NbCo2IrH (space group P42/mmc)
functional: DFT-r2SCAN
enthalpy of formation: -0.15 eV/atom

LiMn2O3 (space group Immm)
functional: DFT-r2SCAN
enthalpy of formation: -2.07 eV/atom

Mo3O3Cl11 (space group P1)
functional: r²SCAN+U+rVV10
enthalpy of formation: -1.09 eV/atom

Ga6P7H3 (space group P1)
functional: DFT-r2SCAN
enthalpy of formation: -0.36 eV/atom

CrCsO2 (space group Pnma, #62)
functional: DFT-r2SCAN
enthalpy of formation: -1.88 eV/atom

I6InLiRb2 (space group R-3, #148)
functional: r²SCAN+rVV10
enthalpy of formation: -1.19 eV/atom

MnP2Sr2 (space group Ibam, #72)
functional: DFT-PBE
enthalpy of formation: -0.92 eV/atom

CoAu2CrO4 (space group P-3m1)
functional: r²SCAN+U
enthalpy of formation: -1.21 eV/atom